compound & system & theory & remark & ΔG°(25 °C) [kJ mol⁻¹] \\
\hline
aqueous conversion of [Cu(HPO4)(H2O)4] (square pyramidal, doublet, ligand bound by 1 phosphoryl O, protonated at phosphoryl O) to [Cu(HPO4)(H2O)5] (octahedral, doublet, ligand bound by 1 phosphoryl O, protonated at phosphoryl O) & balanced by liquid water; ligand, in any protonation state: phosphate & ωB97M-V/SMD//B3LYP-D4 with 12 explicit outer waters and a learned potential's vibrations & not checked against measurements; unsure by about 10 kJ/mol & 9.0 \\